Simulation summary

crystal & case & theory & remark & per-cell infrared absorption intensity for light polarized normal to the surface [km/mol] \\
\hline
amorphous SiO2 with 4.1 OH/nm² & band of the O-H stretch of hydrogen-bonded OH bonded to Si (the lower in wavenumber of 2 such; one mode per cell) at the reacting site before the step O-H* + Si(nPr)(OMe)3 → O-Si(OMe)3* + C3H8, 1.5 nm² cell & PBEsol & not checked against measurements; one small patch, and a learned potential made the glass & 0.1 \\